Computed values

At the r2SCAN, averaged at 300 K level, InPS4 (space group I-4, No. 82) shows a mean hole mass of 1.06 mₑ. According to r2SCAN, averaged at 300 K, Ga2GeSe2 (space group P3m1, No. 156) has a mean hole mass of 0.43 mₑ. According to r2SCAN+rVV10, averaged at 300 K, NiAs-type MnSe (space group P63/mmc) has a mean hole mass of 0.37 mₑ. According to r2SCAN, averaged at 300 K, TiHfZn2N4 (space group I-4, No. 82) has a mean hole mass of 1.34 mₑ.